[DFT (PBEsol)] In4GaP4As [Imm2, no. 44]: E_form = -0.22 eV/atom
[hybrid DFT (HSE06)] WRh2 [I41/amd], (101) surface, 7.6 Å film: calculated E_gap = 0.00 eV